Simulation summary

Na₃Ba₃SbBi₂ [P31m], Lu_Ba, site fraction 1/9
functional: DFT (PBEsol)
substitution energy E_sub: 1.65 eV

ordered Mg₂Si₀.₂₅Ge₀.₇₅ [Pm3̄m], Bi_Ge, site fraction 1/6
functional: LAK
remark: doubtful: it includes the strain energy of another functional's geometry
substitution energy E_sub: 1.15 eV

Mn₃Co [P6₃/mmc], Ni_Mn, site fraction 1/18
functional: DFT (r2SCAN)
substitution energy E_sub: -0.28 eV

InGaPAs [P2], Pb_In (site 1 of 2), site fraction 1/6
functional: DFT (PBEsol)
remark: doubtful
substitution energy E_sub: 1.29 eV

Sc₃Co₂In₄ [P6̄], Fe_Co (6-fold site), site fraction 1/6
functional: DFT (PBEsol)
substitution energy E_sub: 0.58 eV

Ga₅AlP₂Sb₄ [P3m1], In_Al, site fraction 1/4
functional: PET-OMat-S+D3(BJ) (machine-learned potential)
substitution energy E_sub: 0.34 eV

Y₆Se₂S₃ [C2/m], Hf_Y (next to 6 S), site fraction 1/18
functional: DFT (r2SCAN)
substitution energy E_sub: 2.29 eV

D022 TaPd₃, Ir_Ta, site fraction 1/9
functional: DFT (r2SCAN)
substitution energy E_sub: 2.20 eV

TaMoS₄ [R3m], Bi_Ta, site fraction 1/4
functional: r2SCAN+D3(BJ)
substitution energy E_sub: 5.58 eV

NaAgTl₂F₆ [R3], Cl_F (2-fold site), site fraction 1/18
functional: optB88-vdW
remark: doubtful: it includes the strain energy of another functional's geometry
substitution energy E_sub: 1.38 eV

Mg₂RuH₄ [Cmcm], Rh_Ru, site fraction 1/8
functional: hybrid DFT (HSE06)
remark: doubtful: it includes the strain energy of another functional's geometry
substitution energy E_sub: 0.83 eV

La₆Sn₂Te₃S [P1̄], Sr_La (next to 2 S, 1 Sn and 3 Te), site fraction 1/18
functional: PET-MAD-S 1.6 (machine-learned potential)
substitution energy E_sub: -0.08 eV

dizirconium silicide [I4/mcm], Al_Zr, site fraction 1/16
functional: DFT (PBEsol)
substitution energy E_sub: 1.27 eV

Ni4Cu3In3 [P-3m1], Au substituting for Cu (6-fold site), 1 in 9
functional: r2SCAN-L
substitution energy E_sub: -0.20 eV

diamond cubic Si [Fd-3m], Cd substituting for Si, 1 in 54
functional: r2SCAN+rVV10
remark: doubtful
substitution energy E_sub: 2.35 eV

Ga₃Al₃AsSb₅ [Pm], Sn_Ga (site 1 of 3), site fraction 1/6
functional: DFT (LDA)
remark: doubtful: it includes the strain energy of another functional's geometry
substitution energy E_sub: 0.89 eV